Calculations on the (001) surface of Sc2TiO5 (Cmcm) (20.0 Å film) with BLYP yield a theoretical min. direct gap of 3.343 eV.
With rVV10, we obtain for an isolated sheet of ordered SnS0.25Se1.75 (Cm) (2 layers) a theoretical min. direct gap of 0.621 eV.
Calculations on the (11-20) surface plane of Zn3S2Se (P3m1) (7.7 Å film) with PBEsol yield a theoretical min. direct gap of 2.261 eV.
Calculations on Cd3HgSe4 (Pmc21) with HSE06 yield a theoretical min. direct gap of 1.080 eV.
With HSE06, we obtain for the (010) surface plane of Li2TaO3 (C2/m) (4.4 Å film) a theoretical min. direct gap of 3.341 eV.
With PBEsol+SOC, we obtain for the (10-11) surface plane of hexalithium uranate (R-3m) (15.5 Å film) a theoretical min. direct gap of 1.889 eV.
With HSE06, we obtain for a (110) film of LiCaCoH6 (about 9 Å thick, with F for the outermost H) a theoretical min. direct gap of 4.345 eV.
Calculations on the (100) surface plane of ordered AgTe0.5S0.5 (Cmc2_1) (11.1 Å film) with HSE12s yield a theoretical min. direct gap of 1.099 eV.